Computed values

DFT-r2SCAN predicts that Ga4Ru5Nb [P4/mmm] has a formation energy of -0.38 eV per atom. Experiment gives PuOBr (P4/nmm) a formation enthalpy of -206.4 kcal/mol (298 K). r2SCAN+U gives PuOBr (plutonium(III) oxybromide) [P4/nmm] a formation energy of -2.99 eV per atom. DFT-r2SCAN gives Ca2ZnGe3 [Pmm2] a formation energy of -0.53 eV per atom. DFT-r2SCAN gives Ni6Ca3SiB2 [R-3m] a formation energy of -0.41 eV per atom. DFT-r2SCAN gives Ru2TaHf [P4/mmm] a formation energy of -0.60 eV per atom. r2SCAN+rVV10 gives C22H16Cd2N6O8 [P-1] a formation energy of -0.32 eV per atom. DFT-r2SCAN gives Pt12In3Ga [P4/mmm] a formation energy of -0.44 eV per atom. DFT-r2SCAN gives MnLi2GeSe4 [Pmn2_1] a formation energy of -0.93 eV per atom.